At the r2SCAN meta-GGA level, a MoNiSi(100) slab in Pnma, No. 62 (thickness t = 11.9 Å) shows an E_vac − EF of 4.84 eV.
According to TM, a thin film exposing the (11-20) face of PdTe (around 10 Å in thickness) has an E_vac − EF of 4.62 eV.